VPS4 (C2/m) was studied in r2SCAN+rVV10, where its dNN(P–S) equals 2.25 Å and its dNN(V–S) equals 2.37 Å.